Calculated properties

PBEsol run on BiCrO3 (R32) finished: ΔHf = -1.4 eV atom⁻¹
PBE+D3(BJ) run on NiGa2S4 (P-3m1, trigonal), isolated sheet, 1-layer-thick film (remark: not the ground state) finished: energy of cleavage = 0.3 J/m^2
PBE+D3(BJ) run on BCT-ZnO, neutral Li interstitial defect (Li(i)), (001) biaxial strain ε = +3%, 32-atom cell, O-rich limit (remark: doubtful: it includes the strain energy of another functional's geometry) finished: energy of formation = -1.1 eV
LDA run on Ta3MoSe8 (Cm, monoclinic), substitutional P on the Se site (P(Se)) (site 7 of 8), P doping level: 6.25% (remark: doubtful: the cells may differ in a second way, such as a distortion that only some of them made, so their differences needn't come from the stated change) finished: density of states N(E) averaged over approximately EF ± 0.4 eV = 0.573 states/eV per atom
PBEsol run on HgGeSb2 (R3m, rhombohedral), substitutional Si on the Sb site (Si(Sb)) (next to 3 Ge and 1 Hg), Si doping level: 25% finished: density of states N(E) averaged over approximately EF ± 0.4 eV = 0.333 states/eV per atom
PBE run on Si4GeC3 (P-43m, cubic) (remark: doubtful: it includes the strain energy of another functional's geometry) finished: formation energy referenced to the F-43m phases of SiC and SiGe = 401.8 meV per atom
PBEsol run on Heusler Co2MnGa (110) surface, t_film = 8.0 Å finished: net magnetization = 1.1 μ_B/atom
PBEsol run on RuIr (110) surface (P4/mmm, tetragonal), t_film = 3.8 Å (remark: doubtful: it includes the strain energy of another functional's geometry) finished: surface energy per unit area = 3.5 J/m^2
HSEsol run on SrMg2As2 (P-3m1, trigonal), -3% biaxial strain in the (0001) plane, indexed on the ordered cell finished: calculated widest band gap in the vicinity of the Fermi level = 1.887 eV, calculated electronic gap between occupied and empty levels = 1.887 eV
MACE-MPA-0 (machine-learned potential) run on InB2N3 (P3m1, trigonal), substitutional Sn on the In site (Sn(In)) (site 2 of 2), site fraction 1/8 finished: ΔE_sub = 0.1 eV
PBE run on Co2Al5 (C2/m), (100) surface, 8.4 Å film finished: surface energy per unit area = 1.6 J/m^2
optB88-vdW run on CsSnI2Cl (P4/mmm, tetragonal) finished: orientationally averaged effective hole mass (harmonic average) = 0.074 m0, Hill-averaged shear modulus GH = 8.68 GPa, isotropic Young's modulus in the Voigt–Reuss–Hill (VRH) scheme = 22.60 GPa, maximum phonon frequency at Γ (simulation cell) = 52.59 cm⁻¹, Poisson's ratio (Voigt–Reuss–Hill average) = 0.302, polycrystalline longitudinal sound velocity = 2.760 km s⁻¹
PBEsol run on zircon-type LuPO4 (110) surface, t_film = 9.6 Å finished: surface energy per unit area = 1.0 J/m^2
HSEsol run on Al2PAs (Pmn21), (100) surface, 3.9 Å film finished: valence band maximum below the vacuum level = 6.4 eV
r2SCAN run on Sr (001) surface (Im-3m, cubic), t_film = 7.0 Å finished: density of states N(E) averaged over approximately EF ± 0.2 eV = 1.584 states/eV per atom
PBE run on Li2MgAg4Zn (R-3m), neutral Mg-on-Li antisite, 32-atom cell, from the pure elements finished: energy of formation = 0.1 eV
PBEsol run on ScZnInO4 (R3m), neutral Zn-on-Sc antisite, 28-atom cell (remark: doubtful: the moment doesn't fit the electron count, so bands are partly filled on this k-mesh) finished: calculated widest band gap in the vicinity of the Fermi level = 1.657 eV, calculated electronic gap between occupied and empty levels = 0.000 eV
WC run on gamma-CsPbI3 (010) surface, t_film = 7.3 Å finished: electron affinity χ = 3.2 eV
RPBE run on beta-PtI2 (010) surface, t_film = 12.8 Å finished: electron affinity χ = 4.9 eV
PET-MAD-S 1.6+D3(BJ) (machine-learned potential) run on In5GaSe6 (Cm, monoclinic), isolated sheet, number of layers: 2 finished: energy of cleavage = 0.3 J/m^2
PBEsol run on Mg2CdPbF8 (I4/mmm, tetragonal) finished: ρ = 5.746 g/cm3, average nearest-neighbor distance = 2.249 Å, cell parameter a = 5.254 Å, c = 10.89 Å, mean bond length at the Cd site for 8-fold coordination = 2.343 Å, mean bond length at the Pb site for 8-fold coordination = 2.444 Å
PBE run on SnSi3S4Se4, isolated sheet (remark: doubtful) finished: valence band maximum below the vacuum level = 6.0 eV
optB88-vdW run on SrCd, slab model of the (110) surface, ~11 Å thick, outermost Sr replaced by La finished: density of states N(E) averaged over approximately EF ± 0.2 eV = 0.868 states/eV per atom
MACE-MPA-0+D3(BJ) (machine-learned potential) run on beta-PbO, isolated sheet, number of layers: 3 finished: energy of cleavage = 0.5 J/m^2
WC run on TiVGeSi3 (100) surface (C2, monoclinic), t_film = 6.3 Å (remark: doubtful: it includes the strain energy of another functional's geometry) finished: surface energy per unit area = 2.1 J/m^2
PBEsol run on WTiIr2O8 (Immm, orthorhombic), neutral O vacancy defect (v(O)) (next to 2 Ir and 1 W), 24-atom supercell, elemental reference states finished: energy of formation = 4.0 eV
HSE06@PBE run on LiSbSe2 (010) surface (P2_1/m, monoclinic), t_film = 17.2 Å (remark: doubtful: the step to a band edge, which was taken from another method's bands, may not hold here) finished: calculated energy gap = 0.7 eV
PBEsol run on PtPb, slab model of the (10-10) surface, ~11 Å thick, outermost Pb replaced by Sb (remark: doubtful: the k-mesh, or the interpolation on it, may be too coarse) finished: density of states N(E) averaged over approximately EF ± 0.2 eV = 0.534 states/eV per atom
PBEsol run on CoPt2Ni (Cmmm) finished: average volume per atom = 13 A^3/atom
PBEsol run on Ga2Al2As3P (Pm, monoclinic) finished: ρ = 4.210 g/cm3, average nearest-neighbor distance = 2.411 Å, cell parameter a = 6.520 Å, b = 3.965 Å, c = 6.853 Å, conventional-cell β = 90.03 degrees
MACE-MPA-0 (machine-learned potential) run on CdAl2S4 (I4_1/amd, tetragonal), substitutional Bi on the Cd site (Bi(Cd)), site fraction 1/4 finished: ΔE_sub = 2.1 eV
AM05 run on Pb3ZrTi2O9 (Pm), Fe substituting for Ti (6-fold site), 1 in 4 finished: total spin magnetic moment of the cell = 4 μB, maximum local spin moment = 3.028 μB